Calculated properties

* IrO(hfac) adsorbed on Ir(100), hfac: hexafluoroacetylacetonate: r2SCAN+rVV10//rev-vdW-DF2 (remark: the same calculation in rev-vdW-DF2 missed its lab check) formation energy (against Ir(s), H2O(g), CH4(g), HF(g) and H2(g)) 9.48 eV